We ran DFT (PBEsol) on TaNbSb₂ (space group P1, no. 1) (P1 order with 69% unlike pairs) and found that its density is 10.38 g cm⁻³, its average nearest-neighbor distance ⟨dNN⟩ is 2.771 Å, its unit cell dimension a is 6.597 Å, its b-axis length is 7.376 Å and its c is 8.275 Å.
When NbTaTi₂Si₄ (space group Pmmm, no. 47) is calculated with r2SCAN meta-GGA, the mean density of states in a window of roughly ±0.2 eV centred on EF is 0.401 states/eV per atom.
We ran optB88-vdW on HfZrSnSe6 (space group P3m1) (remark: doubtful: the gap is so narrow that the bands may be inverted) and found that its me* is 0.40 mₑ.
We ran r2SCAN+D3(BJ)-ATM on GaSbTe₃ (space group C2/m, no. 12) and found that its mean density of states in a window of roughly ±0.2 eV centred on EF is 0.335 states/eV per atom.